First-principles data

Boltzmann equation in PET-OMat, on a structure that the potential relaxed and DFT didn't predicts that holmium niobium oxide (HoNb3O6) (space group #8) (temperature: 300) has a fractional contribution of the wave-like channel to κph at T = 300 K from the BTE using a machine-learning potential (MLP) of 0.84 %, a four-phonon scattering fraction for heat-carrying phonons at 300 K (BTE, MLIP) of 3.1 %, a mean free path above which phonons carry half of the heat at 300 K (Boltzmann transport, machine-learned potential) of 34.6 nm, a κL along a at 300 K (MLIP, BTE) of 29.66 W/(m K), a b-axis lattice thermal conductivity at 300 K (machine-learned interatomic potential, phonon BTE) of 28.44 W/(m K) and a c-axis lattice thermal conductivity at 300 K from the Boltzmann transport equation with a machine-learned potential of 11.66 W/(m K).